Within MACE-MPA-0 (machine-learned potential), tetragonal RuNiCu$_3$ (space group I4mm, No. 107) (remark: without LO-TO splitting) is found to have a highest optical phonon frequency at Γ of 241 cm^-1.
orthorhombic Sb$_2$SSeI$_2$ (space group Pmc2$_1$, No. 26) was studied in MACE-MPA-0+D3(BJ) (machine-learned potential) (remark: without LO-TO splitting), where its highest optical phonon frequency at Γ equals 285 cm^-1.
Within EAM (force field), orthorhombic Fe$_2$CoCu (space group Pmmm, No. 47) (remark: without LO-TO splitting) is found to have a highest optical phonon frequency at Γ of 284 cm^-1.
rhombohedral ordered InP$_{0.5}$Sb$_{0.5}$ (space group R3m, No. 160) was studied in SevenNet-0 (machine-learned potential) (remark: without LO-TO splitting), where its highest optical phonon frequency at Γ equals 279 cm^-1.
Sb4Se3Te3 (space group Pmn21) was studied in PBE+D3(BJ) (remark: without LO-TO splitting), where its highest optical phonon frequency at Γ equals 197 cm^-1.
Within SevenNet-l3i5 (machine-learned potential), monoclinic Mo$_6$C$_5$ (space group C2/m, No. 12) (remark: without LO-TO splitting) is found to have a highest optical phonon frequency at Γ of 613 cm^-1.
Within rev-vdW-DF2, a sheet of BN (space group Fmm2) (4 layers) (remark: without LO-TO splitting) is found to have a highest optical phonon frequency at Γ of 1352 cm^-1.
orthorhombic PdNiGeSi (space group Pmn2$_1$, No. 31) was studied in PBE (remark: without LO-TO splitting), where its highest optical phonon frequency at Γ equals 328 cm^-1.
Within bond-order (force field), Cd5Se4Te (space group I-4m2) (remark: without LO-TO splitting) is found to have a highest optical phonon frequency at Γ of 226 cm^-1.
Within PET-OMat-S (machine-learned potential), orthorhombic ordered Sn$_{0.5}$Ge$_{0.5}$S$_{0.5}$Se$_{0.5}$ (space group Pmc2$_1$, No. 26) (remark: without LO-TO splitting) is found to have a highest optical phonon frequency at Γ of 285 cm^-1.
Within PET-OMat-S (machine-learned potential), orthorhombic PbCdSe$_2$ (space group Pmn2$_1$, No. 31) (remark: without LO-TO splitting) is found to have a highest optical phonon frequency at Γ of 159 cm^-1.
rhombohedral SnZnSe$_2$ (space group R3m, No. 160) was studied in MACE-MPA-0+D3(BJ) (machine-learned potential) (remark: without LO-TO splitting), where its highest optical phonon frequency at Γ equals 220 cm^-1.
Within PET-OMat-S (machine-learned potential), monoclinic Ni$_3$In$_2$Bi$_2$ (space group C2/m, No. 12) (remark: without LO-TO splitting) is found to have a highest optical phonon frequency at Γ of 187 cm^-1.
monoclinic GeBiTe$_2$ (space group P2/m, No. 10) was studied in PET-MAD-S 1.6 (machine-learned potential) (remark: without LO-TO splitting), where its highest optical phonon frequency at Γ equals 112 cm^-1.
Within PET-MAD-S 1.6 (machine-learned potential), rhombohedral ordered AlP$_{0.75}$As$_{0.25}$ (space group R3m, No. 160) (remark: without LO-TO splitting) is found to have a highest optical phonon frequency at Γ of 466 cm^-1.
monoclinic MnFe$_3$ (space group C2/m, No. 12) was studied in PET-OMat-S (machine-learned potential) (remark: without LO-TO splitting), where its highest optical phonon frequency at Γ equals 249 cm^-1.
Within PBE, Cd2AsCl (space group P3m1) (remark: without LO-TO splitting) is found to have a highest optical phonon frequency at Γ of 199 cm^-1.
Within MEAM (force field), monoclinic Pt$_3$Ni$_4$ (space group C2/m, No. 12) (remark: without LO-TO splitting) is found to have a highest optical phonon frequency at Γ of 245 cm^-1.
monoclinic Hf$_3$NbN$_4$ (space group C2/m, No. 12) was studied in PET-OMAD-S (machine-learned potential) (remark: without LO-TO splitting), where its highest optical phonon frequency at Γ equals 569 cm^-1.
orthorhombic CoAg$_2$Cu (space group Ama2, No. 40) was studied in SevenNet-l3i5 (machine-learned potential) (remark: without LO-TO splitting), where its highest optical phonon frequency at Γ equals 213 cm^-1.
Within SevenNet-0+D3(BJ) (machine-learned potential), Na2CeYSe4 (space group C2/m) (remark: without LO-TO splitting) is found to have a highest optical phonon frequency at Γ of 184 cm^-1.
orthorhombic ordered GaP$_{0.2}$As$_{0.4}$Sb$_{0.4}$ (space group Imm2, No. 44) was studied in PBE (remark: without LO-TO splitting), where its highest optical phonon frequency at Γ equals 324 cm^-1.
tetragonal BaSrTiO$_4$ (space group I4mm, No. 107) was studied in PBEsol (remark: without LO-TO splitting), where its highest optical phonon frequency at Γ equals 547 cm^-1.
Within MACE-MPA-0 (machine-learned potential), orthorhombic Ni$_2$InSb (space group Pmn2$_1$, No. 31) (remark: without LO-TO splitting) is found to have a highest optical phonon frequency at Γ of 205 cm^-1.